## Mo24PtW7 [No. 225]
a learned potential, quasi-harmonic to first order, on a structure that the potential relaxed and DFT didn't results
MLIP-predicted c-axis CTE at room temperature: 5.0 ×10⁻⁶ K⁻¹